First-principles data

With r²SCAN+rVV10, we obtain for the 4H-SiC(000-1) surface with every top-layer C capped by one H, after 9.2 H per nm² are exchanged for Br (0.98 nm^2 surface supercell) (remark: a rebuilt layer, which a real surface needn't reach; from a provisional projection; on the hexagonally stacked one of this polytype's two terraces) a mean ICOHP of the intact Si–C back bonds before modification, for surface Si bonded to 1 Br of the added atoms of -7.27 eV and a mean ICOHP of remaining silicon–carbon back bonds after the modification at surface Si attached to 1 added Br of -7.01 eV.

Calculations on diamond(100)-(2×1), with one H on each dimer atom, after replacing 4.0 H per nm² by Cl (1.01 nm^2 surface supercell) with r²SCAN+rVV10 (remark: from a provisional projection) yield an initial-state average ICOHP of the back bonds to C left unbroken, for surface C that gains 1 added Cl neighbours of -10.07 eV and an average back-bond ICOHP to C after surface modification (unbroken bonds, surface C with 1 added Cl) of -10.20 eV.